Simulation summary

formula & space group & case & functional & remark & result & experimental value \\
\hline
Ba4AlIn3Sn4H4 & P3m1 & - & HSE06 & - & density 5.563 g/cm³; mean distance to the nearest neighbour 2.320 Å; lattice constant a 9.440 Å; lattice constant c 5.414 Å; mean distance from In to its nearest neighbour 1.939 Å; mean distance from Al to its nearest neighbour 1.715 Å & - \\
intermetallic PtIn & Pm-3m, #221 & - & PBEsol & - & bulk modulus 163 GPa & - \\
Pb$_5$SnS$_5$Se & Pm, #6 & neutral vacant S site (Vac$_\text{S}$) (site 3 of 5), 24 atoms/cell & GW (G0W0@r²SCAN) & doubtful & computed widest gap near the Fermi level 0.221 eV & - \\
cesium gold oxide (Cs$_3$AuO) & P6$_3$/mmc, #194 & (10-10) surface, t$_{film}$ = 13.4 Å & r2SCAN & - & electron affinity 1.19 eV & - \\
ScIn4N5 & Cm & Al substituting for In (site 4 of 4), 1 in 12 & HSE06 & - & substitution energy -2.79 eV & - \\
ruthenium tantalum niobium carbide (Ru$_4$Ta$_3$NbC$_6$) & P1, #1 & - & PET-OMat-S (machine-learned potential) & - & shear modulus (Hill average) 106.1 GPa; Young's modulus (Hill average) 267.8 GPa; highest zone-centre vibration of the computed cell 714.2 cm⁻¹; energy of mixing from Ru2Ta2C3 and Ru2Nb2C3 in the C2/m structure -0.039 meV/atom; Poisson's ratio (Hill average) 0.262; longitudinal speed of sound in a polycrystal 5.483 km/s & - \\
intermetallic Mg$_4$MnNi$_7$ & Cmm2, #35 & closely spaced dopants & PBEsol & - & density of states within about 0.4 eV of the Fermi level 0.851 states/eV per atom; largest spin moment on one atom 2.580 μB; interaction energy of the pair (negative for attraction) 0.192 eV & - \\
delafossite LaCuO$_2$ & - & Eu at the La position (Eu$_\text{La}$), Eu doping level: 25% & PBEsol & - & lattice constant a 3.784 Å; lattice constant c 16.75 Å; mean distance from the doped site to its 6 nearest neighbours 2.370 Å; change in volume per atom -2.098 % & - \\
CeCs2Cl6 & P-3m1, no. 164 & - & N12-SX & - & computed band gap 3.97 eV & - \\
ZrTi3N2 & Amm2 & (010) surface, 6.9 Å film & PBEsol & - & density of states within about 0.2 eV of the Fermi level 0.845 states/eV per atom & - \\
Ti3ZnC2 & P63/mmc & neutral Ti vacancy (6-fold site), 48-atom cell, from the pure elements & r2SCAN & - & formation energy 7.66 eV & - \\
intermetallic FeCu$_2$Ga$_3$ & P4/mmm, #123 & - & HSE06 & doubtful: a missing or small moment may come from starting with too little spin, or none & density of states within about 0.4 eV of the Fermi level 0.163 states/eV per atom & - \\
yttrium hafnium germanide (YHfGe) & P4/nmm, #129 & Ti at the Hf position (Ti$_\text{Hf}$), 1 out of 8 & r2SCAN & - & substitution energy -0.09 eV & - \\
intermetallic ScPd$_5$In$_4$ & P4/mmm, #123 & - & WC & - & density of states within about 0.4 eV of the Fermi level 0.401 states/eV per atom & - \\
intermetallic Sc$_3$Pd$_2$Cu & P4/mmm, #123 & - & r²SCAN+D3(BJ) & - & volume 17.2 Å³/atom & - \\
intermetallic AuCu & Pmma, #51 & neutral vacant Au site (Vac$_\text{Au}$), 32 atoms/cell & HSEsol & - & density of states within about 0.4 eV of the Fermi level 0.224 states/eV per atom & - \\
cesium tin fluoride (CsSnF$_3$) & Pnma, #62 & - & PBEsol & - & Poisson's ratio (Hill average) 0.283; longitudinal speed of sound in a polycrystal 2.325 km/s; transverse speed of sound in a polycrystal 1.280 km/s; elastic Debye temperature 151.6 K & - \\
intermetallic PdAu$_3$In(001) surface & Cmcm, #63 & t$_{film}$ = 7.9 Å & HSE06 & - & density of states within about 0.2 eV of the Fermi level 0.280 states/eV per atom & - \\
cesium copper manganese iodide (Cs$_2$CuMnI$_6$) & I4/mmm, #139 & - & PBEsol & - & shear modulus (Hill average) 7.91 GPa; Young's modulus (Hill average) 19.79 GPa; elastic constant C11 22.64 GPa; elastic constant C12 8.26 GPa; elastic constant C13 6.62 GPa; elastic constant C33 31.67 GPa & - \\
Ti$_4$SnSiN$_2$ & P-6m2, #187 & P at the N position (P$_\text{N}$), 1 out of 8 & r²SCAN+SOC & - & density of states within about 0.4 eV of the Fermi level 0.587 states/eV per atom & - \\
intermetallic Ir$_2$Pt & P-3m1, #164 & Pd at the Pt position (Pd$_\text{Pt}$), 1 out of 9 & HSE06 & - & substitution energy 0.06 eV & - \\
Cd4S3Se & Pmn21 & Pb substituting for Cd (site 1 of 3), 1 in 16 & PET-MAD-S 1.6 (machine-learned potential) & - & substitution energy 0.86 eV & - \\
intermetallic Ga$_8$Sn(110) surface & I4/mmm, #139 & t$_{film}$ = 12.3 Å & r2SCAN & doubtful & density of states within about 0.2 eV of the Fermi level 0.379 states/eV per atom & - \\
calcium tin oxide (Ca$_2$SnO$_4$) & Pbam, #55 & Mg at the Sn position (Mg$_\text{Sn}$), 1 out of 4 & HSE06 & doubtful: the cell isn't fully relaxed & computed widest gap near the Fermi level 3.075 eV; computed gap between filled and empty levels 1.188 eV; net spin moment of the cell 2 μB; largest spin moment on one atom 0.756 μB & undoped Ca2SnO4 (Pbam): band gap = 5.05 eV \\